Simulation summary

Sc2YLaO6 (space group P-3m1) was studied in PBE, where its m_h* (harmonic average over directions) equals 1.642 m_e.
Within r²SCAN, In2GaAl2Sb5 (space group Cm) (-4.5% biaxial strain in the (001) plane, other dimensions held) is found to have a m_h* (harmonic average over directions) of 0.157 m_e, an energy relative to the unstrained structure of 52.57 meV per atom and an average in-plane stress (tensile positive) of -6.515 GPa.
SbScSe2Te (space group R3m) (on the lattice of SbGaSe2Te) was studied in PBE+D3(BJ), where its m_h* (harmonic average over directions) equals 0.333 m_e.
Within PBE, titanium orthosilicate (space group F-43m) (remark: doubtful) is found to have a m_h* (harmonic average over directions) of 1.666 m_e.
monoclinic ZrO2 (space group P21/c) (-0.8% biaxial strain in the (100) plane) was studied in PBE (remark: doubtful), where its m_h* (harmonic average over directions) equals 2.422 m_e.
GeSc2Se2Te2 (space group Imm2) was studied in PBEsol (remark: doubtful: the gap is so narrow that the bands may be inverted), where its m_h* (harmonic average over directions) equals 0.244 m_e.
Within PBEsol, a sheet of Hf2TeSeS2 (+0.5% biaxial strain in its plane) is found to have a m_h* (harmonic average over directions) of 0.197 m_e, an energy relative to the unstrained structure of 0.360 meV per atom and an avg. in-plane σ_2D (tension > 0) of 0.416 N/m.
ZrSi5N8 (space group F-43m) was studied in GLLB-SC, where its m_h* (harmonic average over directions) equals 1.660 m_e.
Ge2N2O (space group Cmc21) (under uniaxial strain of -1% in the [001] direction) was studied in vdW-DF-C09, where its m_h* (harmonic average over directions) equals 1.583 m_e, its energy relative to the unstrained structure equals 0.859 meV per atom and its uniaxial stress σ (positive in tension) equals -2.090 GPa.
Within r²SCAN, Mg3ZnS2Se2 (space group I4/mmm) is found to have a m_h* (harmonic average over directions) of 0.427 m_e.
Within r2SCAN+D3(BJ), ordered SnS1.75Se0.25 (space group P3m1) (+4.5% strain along the [0001] axis, no transverse cell relaxation) is found to have a m_h* (harmonic average over directions) of 0.543 m_e.
Within PBE+D3(BJ), SnTiS4 (space group P3m1) (remark: doubtful) is found to have a m_h* (harmonic average over directions) of 0.762 m_e.
Within PBE+D3(BJ), ordered WSe1.25Te0.75 (space group P3m1) is found to have a m_h* (harmonic average over directions) of 1.149 m_e.
Within PBEsol, MgZnSSe (space group P3m1) (+1.2% biaxial strain in the (0001) plane) is found to have a m_h* (harmonic average over directions) of 0.346 m_e, an energy relative to the unstrained structure of 1.990 meV per atom and an average in-plane stress (tensile positive) of 1.247 GPa.
YGaAl2N4 (space group P-42m) (+5.4% shear strain between [110] and [001]) was studied in PBEsol, where its m_h* (harmonic average over directions) equals 1.832 m_e, its energy relative to the unstrained structure equals 8.421 meV per atom and its shearing stress equals 4.056 GPa.
Within revPBE, PbCsCl2Br perovskite (space group P4/mmm) (-3% strain along the [100] axis, no transverse cell relaxation) is found to have a m_h* (harmonic average over directions) of 0.166 m_e.